Crystal  Space group  Method  Remark  Enthalpy of formation [eV per atom]
EuCo4As3  P4/mmm  HSE06  doubtful: it includes the strain energy of another functional's geometry  -0.19
Sr3SnTe4  Pmm2  PET-OMat-S (machine-learned potential)  -  -1.37
SnZr  Cmcm, orthorhombic  PET-OMat-S (machine-learned potential)  -  -0.46
InBN2  P-6m2, hexagonal  PET-OMat-S (machine-learned potential)  doubtful: it includes the strain energy of another functional's geometry  1.16
BiAuSrSe3  P2_1/m, monoclinic  PBEsol  -  -0.80
BiSF  P6_3mc, hexagonal  rev-vdW-DF2  -  -1.35
bilayer Ruddlesden–Popper Co2La3O7  -  r2SCAN+rVV10  doubtful  -2.85
Ga3AlAsSb3  R3m  PBEsol  -  -0.15
IrBa4S6  R-3c, rhombohedral  MACE-MPA-0 (machine-learned potential)  -  -1.55
Al4Ga2N3P3  Cm, monoclinic  PBEsol  -  -0.66
PbSc4Te3  Pm-3m, cubic  r2SCAN  -  -1.14
ZrScC4  P6/mmm  RPA@r2SCAN  -  0.64
CaAgSb  P-6m2  PET-OMat-S (machine-learned potential)  -  -0.65
Nb3VC2N2  P3m1, trigonal  r2SCAN+rVV10  -  -0.81
YLi3As2  P-3m1, trigonal  vdW-DF-cx  doubtful: it includes the strain energy of another functional's geometry  -1.02
GaCuInF6  P312, trigonal  PBEsol  -  -2.01